Calculated properties

RhAl (Pm-3m), free-standing 5.05 nm thick (110) film, 24 atomic layers, 300 K, current along [001]; PBEsol + non-self-consistent spin-orbit coupling on rescaled r2SCAN geometries (remark: not checked against measurements); ballistic conductance per width G/W at -0.2 eV relative to the Fermi level: 27.1 G₀/nm; ballistic conductance per width G/W at -0.1 eV relative to the Fermi level: 29.1 G₀/nm; ballistic conductance per width G/W at +0.1 eV relative to the Fermi level: 33.9 G₀/nm; ballistic conductance per width G/W at +0.2 eV relative to the Fermi level: 39.7 G₀/nm
amorphous ternary oxide containing indium and gallium in a mole ratio of 1 to 1, In atom (bonded to 6 O; to 5 O without the defect; 2.67 Å from the defect) at interstitial H (charge +1; as a hydroxyl; nearest metals In at 2.7 Å, In at 2.7 Å, In at 2.8 Å, Ga at 3.0 Å and Ga at 3.4 Å); DFT (r2SCAN) (remark: not checked against measurements; a learned potential made the glass; without the cell's charged background, about 0.2 eV higher per unit of positive charge; with the core hole its sign may differ); In 1s BE shift (initial state only) vs. mean In BE of the defect-free film: 0.30 eV; initial-state In 1s core-level binding energy shift relative to the same atom in the defect-free structure: 0.25 eV
hydrogenated amorphous silicon carbide (a-SiC:H, 42 at.% H, Si40C44H60 cell), reaction Si-CH3 + H2S → Si-SH + CH4 of one molecule with one Si-CH3 bond, reacting bond Si–C, d = 1.87 Å, one site picked for a low TS, attacked Si: 1 H, 3 C neighbours, leaving C: 3 H, 1 Si neighbours at 107°, 112°, 114° to the bond; r2SCAN+rVV10 (remark: not checked against measurements; the glass is a bond-switching model); encounter complex energy relative to the infinitely separated molecule and glass: -0.06 eV
Al(iPr-amd)Cl2 adsorbed on Al/Cu-terminated η2-CuAl(001) (axes b < c < a), iPr-amd: N,N'-diisopropylacetamidinate; r2SCAN+rVV10//rev-vdW-DF2 (remark: the same calculation in rev-vdW-DF2 missed its lab check on binding energies); ΔG of adsorption at 200 °C and a pressure of 10 Pa, harmonic adsorbate model: -0.29 eV; ΔG of adsorption at 300 °C and a pressure of 10 Pa, harmonic adsorbate model: 0.02 eV; ΔG of adsorption at 400 °C and a pressure of 10 Pa, harmonic adsorbate model: 0.33 eV
gaseous InF2(OH), name: difluoro(hydroxo)indium; binary-encounter-Bethe (BEB) theory on G0W0 levels//ωB97X-D3(BJ) (remark: not checked against measurements); rate coefficient for ionization by electron impact (Maxwell–Boltzmann distribution, k_BT_e = 2 eV): 5e-17 m³/s; rate coefficient for ionization by electron impact (Maxwell–Boltzmann distribution, k_BT_e = 3 eV): 6.4e-16 m³/s; rate coefficient for ionization by electron impact (Maxwell–Boltzmann distribution, k_BT_e = 5 eV): 5.9e-15 m³/s; rate coefficient for ionization by electron impact (Maxwell–Boltzmann distribution, k_BT_e = 10 eV): 4e-14 m³/s
initially unpassivated, dimerized germanium (100) in the buckled p(2×2) structure, after adsorbing 9.4 sulfur atoms per nm², cell area 1.28 nm²; HSE06//r2SCAN+rVV10 (remark: a rebuilt layer, which a real surface needn't reach; r2SCAN+rVV10 missed its lab check on level shifts); shift of the vacuum level from the unmodified surface, relative to the potential deep in the slab: 1.42 eV
amorphous In-Ga-Zn-O (In:Ga:Zn = 1:1:2), H atom (neighbours Ga at 1.65 Å (which has 3 O), Zn at 1.87 Å (3 O); nearest O at 2.81 and 2.92 Å) at an O vacancy holding one H (charge +1; as H on metal; the missing O was bonded to 1 Ga and 2 Zn; nearest metals Ga at 1.9 Å, Zn at 1.9 Å, Zn at 2.5 Å, Ga at 3.3 Å and Zn at 3.4 Å); DFT (r2SCAN) (remark: such values missed their lab check, which had only other elements; a learned potential made the glass); NQCC C_Q for ²H: 0.064 MHz; quadrupolar asymmetry: 0.23
monoclinic HfO2 (P21/c, no. 14), Cu_{i}-N_{O} pair, charge +1, spin 1/2, on the O site with 3 Hf at a mean 2.08 Å, about C1 symmetry, nucleus: Hf with 7 O at 2.04 to 2.23 Å and 1 Cu at 2.54 Å, 2.54 Å from the atom with the most spin; DD-PBE0 on HSE06 geometries (remark: hardly checked against measurements for such a metal; the isotropic part lacks core polarization); Hf-177 isotropic HFCC: -5.17 MHz; ¹⁷⁷Hf anisotropic hyperfine parameter b (A∥ = a + 2b): -0.29 MHz
wurtzite GaN (P63mc, no. 186), Li_{Ga} center, charge q = 0, 2S = 2, n_def = 1×10²⁰ cm⁻³; HSE06 (partly with r2SCAN force constants) + T-matrix and Boltzmann transport (remark: the same calculation in r2SCAN missed its lab check; leaves out scattering by the defect's spin or reorientation; the change in the bonds probably reaches beyond the atoms calculated; from a small supercell, whose images affect the defect strongly; rough, as its distortion may be an artifact of one k-point); mean phonon scattering rate at 1 THz due solely to defect-induced IFC changes: 0.39 ns⁻¹; mean phonon scattering rate at 1.5 THz due solely to defect-induced IFC changes: 2.1 ns⁻¹; mean phonon scattering rate at 2 THz due solely to defect-induced IFC changes: 11 ns⁻¹; mean phonon scattering rate at 3 THz due solely to defect-induced IFC changes: 93 ns⁻¹; mean phonon scattering rate at 4 THz due solely to defect-induced IFC changes: 110 ns⁻¹; mean phonon scattering rate at 6 THz due solely to defect-induced IFC changes: 81 ns⁻¹
wurtzite AlN (P63mc, no. 186), B_{Al}-B_{Al} pair, charge -1, spin 1/2, about C1 symmetry, nucleus: Al with 4 N at 1.89 to 1.94 Å, 2.47 Å from the atom with the most spin; r2SCAN on HSE06 geometries (remark: this charge is never the stable one; the isotropic part lacks core polarization); isotropic ²⁷Al HFCC: -11.2 MHz; axial part b of the aluminum-27 hyperfine interaction (A∥ = A_iso + 2b): 6.17 MHz
luzonite Ga3AlAs4 (P-43m), C on Al's site, an ordered alloy; DD-RSH-CAM (remark: a charge may not be stable; this method missed its lab check on levels); zero-phonon line (ZPL) for hole capture at q = 0: 1.26 eV; relaxation energy E_rel (hole capture, initial charge 0): 0.17 eV; ⟨ħω⟩ (h⁺ capture, initial q = 0): 27 meV; lower bound to the Huang-Rhys S factor for hole capture at a centre in charge state 0: 6.2; classical energy barrier for hole capture by multiphonon emission at charge 0: 1.78 eV; emission peak energy for radiative hole capture in charge state 0: 1.10 eV
cyclo[CH2CH2CH2CH2CH2CH2] on C49 TiSi2(021) with Si termination (cell axes ordered a < c < b); rev-vdW-DF2 (remark: this method missed its lab check on binding energies); ΔG of adsorption at 200 °C and a pressure of 10 Pa, harmonic adsorbate model: 0.70 eV; ΔG of adsorption at 300 °C and a pressure of 10 Pa, harmonic adsorbate model: 0.92 eV; ΔG of adsorption at 400 °C and a pressure of 10 Pa, harmonic adsorbate model: 1.13 eV
amorphous In-Ga-Zn-O (In:Ga:Zn = 1:3:6), In atom (bonded to 6 O; 3.40 Å from the defect) at interstitial H (charge -1; as a hydroxyl; nearest metals Ga at 2.5 Å, Zn at 2.7 Å, Ga at 2.8 Å, Zn at 2.9 Å and In at 2.9 Å); DFT (r2SCAN) (remark: such values missed their lab check, which had only other elements; a learned potential made the glass; metals trap two of the electrons, and in HSE06 such forms are almost never as stable as charge +1; includes a lasting rearrangement of the glass; the sign means little, as η is near 1); C_Q (e²qQ/h) of ¹¹⁵In: 86 MHz; quadrupolar asymmetry: 0.98
amorphous Ga-Zn oxide (Ga:Zn = 1:5), O atom (neighbours Zn at 1.82 Å (which has 3 O), Zn at 1.98 Å (4 O), Zn at 2.03 Å (4 O), Zn at 2.03 Å (4 O); 3.03 Å from the defect) at an O vacancy (charge +2; the missing O was bonded to 5 Zn; nearest metals Zn at 2.3 Å, Zn at 2.3 Å, Zn at 2.4 Å, Zn at 2.6 Å and Zn at 2.7 Å), 1 eV broadening, energy scale calibrated to ZnO's measured peak; r2SCAN with a full core hole (remark: not checked against measurements; a learned potential made the glass; includes a lasting rearrangement of the glass); maximum cross-section σ_max of the 1st of 4 O K-edge absorption peaks: 1.01 Mb; O K-edge XANES peak height (absolute cross section, 2nd of 4 peaks): 0.87 Mb; photoabsorption cross-section σ at the 3rd of 4 O K-edge peaks: 0.50 Mb; peak absorption cross section σ_peak at the oxygen K edge (4th peak out of 4): 0.56 Mb
nitrided SiO2 on the polar faces of 4H-SiC, interstitial H (charge 0; spin moment 1 μB; 1.5 Å into the amorphous SiO2 from the interface at the Si face (0001) of 4H-SiC; nearest its centre are H at 0.0 Å, C at 1.1 Å and H at 1.7 Å) in a stack; PBEsol on HSE06 geometries (remark: atoms' shifts narrowly missed their lab check; one small model of the interface; includes a wider rearrangement of the stack; atoms move off their sites); defect-induced Si 2p BE shift in the initial-state approximation (one atom, 3.0 Å from the defect center): 0.25 eV; defect-induced O 1s BE shift in the initial-state approximation (one atom, 3.3 Å from the defect center): -0.11 eV; defect-induced O 1s BE shift in the initial-state approximation (one atom, 3.6 Å from the defect center): 0.00 eV; defect-induced initial-state O 1s binding-energy shift for one atom 3.7 Å from the defect center (3rd highest value among 3 site types at that distance): -0.07 eV; defect-induced O 1s core-level binding energy shift (initial-state approximation, single atom at 3.7 Å from the defect centre, 2nd highest in value of 3 groups there): 0.02 eV; defect-induced O 1s BE shift without final-state effects (one atom 3.7 Å from the defect center, maximum signed value of the 3 site types there): 0.08 eV
amorphous ternary oxide containing gallium and zinc in a mole ratio of 1 to 1, nearest metal to an H on metal at an O vacancy holding two H (charge +2); LAK ΔSCF on r2SCAN geometries (remark: not checked against measurements; a learned potential made the glass; some sites include a lasting rearrangement of the glass); dispersion (1 s.d.) of gallium 2p core-level shifts among the 7 such sites occupied by gallium: 0.20 eV
amorphous In-Ga-Zn-O (In:Ga:Zn = 4:1:1), O atom (bonded to 3 In and 1 Ga at 1.89 to 2.40 Å), defect-free quenched configuration #6; DFT (r2SCAN) (remark: such values missed their lab check; a learned potential made the glass); ¹⁷O quadrupole coupling constant (C_Q): -5.51 MHz; quadrupolar asymmetry: 0.58
MoCl5 adsorbed on Si-terminated Mo3Si(110) precovered with 14.8 H per nm², 1.35 nm² cell; optB88-vdW//rev-vdW-DF2 (remark: the same calculation in rev-vdW-DF2 missed its lab check on clean surfaces; the layer rearranges into a higher form than its reference, and a lower one may exist; it may split as it lands); ΔΔE_ads vs. clean surface (positive = weaker binding): 0.61 eV
thermal ALD of Ni2Al3 on Al-terminated Ni2Al3(10-11) from Ni(EtCp)2, then AlH3(N(CH3)3), doses: 10 Pa for 2 s then 100 Pa for 10 s, with 5 s purges; a mean-field microkinetic model on r2SCAN+rVV10//rev-vdW-DF2 (worse than guessing on published processes) (remark: this model missed its lab check; the model has no sink for the precursor's carbon, so any that stays limits growth; the cycles deposit an excess of the co-reactant's metal; the co-reactant alone keeps depositing its own metal); net number of Al atoms deposited per unit area per cycle at 300 °C: 2e+06 atoms/nm²; net number of Ni atoms deposited per unit area per cycle at 300 °C: 0.00 atoms/nm²
non-crystalline In2O3, O atom (bonded to 3 In; 3.06 Å from the defect) at an O vacancy (charge +2; the missing O was bonded to 4 In; nearest metals In at 2.5 Å, In at 2.5 Å, In at 2.5 Å, In at 2.7 Å and In at 3.5 Å); DFT (r2SCAN) (remark: not checked against measurements; a learned potential made the glass; without the cell's charged background, about 0.2 eV higher per unit of positive charge; with the core hole its sign may differ); O 1s BE shift (initial state only) vs. mean O BE of the defect-free film: -0.02 eV; initial-state O 1s core-level binding energy shift relative to the same atom in the defect-free structure: 0.24 eV
Zr interstitial in a-Hf41Si11N48, optimized from starting points in the largest free-volume pockets, avg. over sites; RPBE on r2SCAN geometries (remark: the same calculation in r2SCAN missed its lab check; a learned potential made the glass; some hops end in hardly any well; single hops understate the barrier to diffusion); energy barrier of the most facile single hop: 1.28 eV; solution energy at the transition state of the lowest-barrier hop (bulk Zr reference): 1.44 eV
ZnSe (F-43m) with Li on 6.25% of the Zn sites (1.4×10²¹ cm⁻³), periodic array of neutral dopants, at the undoped r2SCAN lattice, no spin-orbit coupling; DFT (r2SCAN) (remark: not checked against measurements); energy of the VBM above the Fermi level for the undoped host at the same hole concentration, assuming rigid bands: 0.225 eV; Fermi-level DOS of the undoped crystal in the rigid-band approximation (RBA) at the same hole density p: 9.5e+21 per eV per cm³
fluorinated wurtzite ZnO(10-10) with 11.9 F/nm², ligand transfer F* + SiF3Cl → Cl* + SiF4, which hands Cl to a top Zn atom (originally bonded to 4 F and 1 O), cell area 1.34 nm²; HSE06-D3(BJ)//r2SCAN+rVV10 (remark: r2SCAN+rVV10 missed its lab check on barriers; a higher saddle may lie on the way; other bonds change too; the saddle covers only a later part of the step; the saddle covers only part of the step; the saddle may be that of another motion; the surface is metastable, as it has a lower form); Ea,rev (from an intermediate): 0.96 eV
vacant O site near the interface of the ZrO2/SiO2 stack on the (001) face of Si, d = 4.7 Å on the amorphous ZrO2 side of interface 3 (second SiO2/ZrO2 interface), coordinated by 3 Zr; hybrid DFT (HSE06) (remark: one site in one model; one charge is only metastable; the defect moves or rebonds away from this site; a lower structure may be missing; this method missed its lab check); Fermi energy relative to the Si VBM at which charge states +2 and +1 are equally stable: 2.32 eV; trap depth below the Si conduction band, +2/+1 transition: -1.19 eV; +2/+1 trap level above the valence band edge of amorphous ZrO2: 5.54 eV; depth of the (+2/+1) defect level below the conduction band edge of amorphous ZrO2: -0.48 eV; +2/+1 trap level above the valence band edge of amorphous SiO2: 6.17 eV; depth of the (+2/+1) defect level below the conduction band edge of amorphous SiO2: 1.30 eV
amorphous ternary oxide containing gallium and zinc in a mole ratio of 1 to 2, O atom (bonded to 1 Ga and 2 Zn; to 1 Ga and 3 Zn without the defect; 2.80 Å from the defect) at an O vacancy holding one H (charge +1; as H on metal; the missing O was bonded to 4 Zn; nearest metals Zn at 1.7 Å, Zn at 2.0 Å, Zn at 2.2 Å, Zn at 2.7 Å and Zn at 3.2 Å); HSE06 on r2SCAN geometries (remark: such values missed their lab check; a learned potential made the glass); ¹⁷O quadrupole coupling constant (C_Q): 6.05 MHz
an As vacancy near the interface of pseudomorphic In0.5Ga0.5P on GaAs(001), 7.7 Å into the GaAs from interface 1, at a site bonded to 4 Ga; DFT (r2SCAN) (remark: one site in one model; the defect moves or rebonds away from this site; not converged with the cell's size; the same calculation in HSE06 missed its lab check); E(-1/-3) − EV, with EV of GaAs: 0.63 eV
isolated slab with 6 metal-atom layers built from bulk P21/c ZrO2 in the (001) orientation, 2×1 cell with bare faces: 2 In substituted for Zr, 1 V_O, 54 Å² cell, dopant layer = 2nd cation layer from the surface; PBEsol on r2SCAN+rVV10 geometries (remark: not checked against measurements); E_sol per In (bixbyite In2O3 → monoclinic ZrO2): 0.656 eV per In; change in the vacuum level difference across the slab relative to the undoped slab (surface closer to the dopants minus surface farther away): -1.03 eV
ZrSiO4 (I41/amd), La on Zr's site next to interstitial H, charge -1, spin 1/2, about C1 symmetry, nucleus: Si with 4 O at 1.59 to 1.68 Å, 3.94 Å from the atom with the most spin; r2SCAN on HSE06 geometries (remark: this charge is never the stable one); ∫(ρ↑ − ρ↓) dV over the atom's Voronoi cell: 0.001 electrons
bare Cu(111), one impact of a neutral 25 eV Cl atom, incident along the normal, aimed at a point 0.1 Å from the highest Cu atom, on a line that passes 0.10 Å from Cu at the top and 1.36 Å from Cu 2.1 Å below the top, slab at 0 K, depths below the host's highest atom, negative above it; r2SCAN molecular dynamics (remark: one trajectory, not a mean); potential energy change at 0.7 fs: -1.70 eV; potential energy change at 5.9 fs: -2.66 eV; potential energy change at 11 fs: -2.93 eV; potential energy change at 16.5 fs: 9.10 eV; potential energy change at 18.7 fs: 15.81 eV; potential energy change at 32.6 fs: 5.04 eV
beta-Ga2O3 (C2/m, no. 12), vacancy on O's site, O position with three nearest neighbors, two of them Ga on octahedral sites, defect charge +2; r2SCAN + T-matrix (remark: not checked against measurements; the defect's scattering is probably a little low; a charged defect's resonance can depend on the cell's size; a lower structure may have been missed; this charge state may not be the stable one); lowest-lying phonon scattering resonance frequency, phase-shift derived, sharp or broad: 2.0 THz
Ir_Ti defect 1.3 Å beneath the Al-terminated (110) surface of Al3Ti; r2SCAN+rVV10 on rescaled rev-vdW-DF2 geometries (remark: the same calculation in rev-vdW-DF2 missed its lab check on pure metals); substitution energy E_sub (Ir on the Ti site, elemental solid reference states): -0.33 eV; impurity segregation energy, E(this site) − E(same site type 4.0 Å deep): 0.01 eV
first saddle point on the aqueous acid-hydrolysis path with H3O⁺ for In-As bond cleavage in the InAs model cluster In(OH)2(H2O)-AsH2, 4 further explicit waters, etchant at 1 mol/L, hydrolysis; at this point: 3 H transfers; B3LYP-D4/C-PCM; In-As bond distance (bond to the leaving group): 2.590 Å; imaginary frequency magnitude: 1074 cm^-1